We ran r2SCAN on Sn4CGe3 in P3m1 (remark: without LO-TO splitting) and found that its maximum zone-center phonon frequency (no LO-TO splitting) is 534 1/cm.